CCSD(T)//ωB97X-D3(BJ) gives the gas-phase ion-pair formation e⁻ + BMe(NH3) → B(NH3)⁺ + CH3⁻ + e⁻ (remark: not checked against measurements) a thermochemical threshold energy at 0 K of 9.42 eV.